| Compound | Space group | observed | Functional | Theoretical band gap [eV] |
|---|---|---|---|---|
| CHf2N | C2/m | - | DFT (r2SCAN) | 0.00 |
| cubic SrTiO3 | Pm-3m | band gap 3.2 eV (bulk) | PBE+U | 2.08 |